compound	space group	system	theory	remark	result
Pd2AuCuSn4	P-3m1	-	PET-MAD-S 1.6 (machine-learned potential)	-	Hill shear modulus 24.37 GPa; VRH-averaged elastic modulus E 67.05 GPa; C11 114.1 GPa; C12 93.23 GPa; C13 60.35 GPa; C33 153.0 GPa
ordered Hg0.2Zn0.8S0.8Se0.2	Cm	V_S^{×} center (site 1 of 4), 30-atom supercell, referenced to the pure elements	HSE06 hybrid DFT	doubtful: it includes the strain energy of another functional's geometry	formation energy 3.78 eV
ordered Ta0.5Nb0.5MoS3.5Se0.5	Cm	-	r2SCAN+D3(BJ)	-	cell volume per atom 19.0 A^3/atom
YZrAs	I4/mmm	neutral As-on-Y antisite, 30-atom cell	HISS	-	density of states within about 0.4 eV of the Fermi energy 0.625 states/eV per atom
YPt2Al	P6_3/mmc	(10-10) surface plane, 11.2 Å thick layer	PET-OMAD-S (machine-learned potential)	-	surface energy γ 1.92 J/m2
SrCF	C2/m	(010) surface plane, 10.2 Å thick layer	r2SCAN+rVV10	-	surface energy γ 0.82 J/m2
PdNiZnIn	F-43m	-	r2SCAN meta-GGA	-	density of states within about 0.2 eV of the Fermi energy 0.449 states/eV per atom; mean Fermi speed 7.742 10⁵ m/s
Sc4HfPd5	P4/mmm	(101) surface plane, 12.8 Å thick layer	vdW-DF	-	WF 3.24 eV